Simulation summary

Within harmonic transition-state theory on rev-vdW-DF2, dissociation of adsorbed RuO(acac) into adsorbed RuO and adsorbed acetylacetonate on the (0001) surface of Ru (acac: acetylacetonate) (remark: this method missed its lab check on barriers; close to its periodic image, so may depend on the cell's size; the barrier may be too low, as DFT didn't follow the whole path) is found to have a log10 k_fwd (s⁻¹) at 200 °C of 5.3, a log10 k_fwd (s⁻¹) at 300 °C of 6.7, a log10 k_fwd (s⁻¹) at 400 °C of 7.6 and a common logarithm of the rate constant of the back reaction in s⁻¹ per site, at 300 °C and unit coverages of 6.8.
Within harmonic transition-state theory on r²SCAN+rVV10//rev-vdW-DF2, the loss of one H atom from adsorbed SiH3 to the Mo(110) surface, leaving SiH2* and H* (remark: the same calculation in rev-vdW-DF2 missed its lab check on barriers) is found to have a log10 k_fwd (s⁻¹) at 200 °C of 12.1, a log10 k_fwd (s⁻¹) at 300 °C of 12.3, a log10 k_fwd (s⁻¹) at 400 °C of 12.4 and a common logarithm of the rate constant of the back reaction in s⁻¹ per site, at 300 °C and unit coverages of 8.1.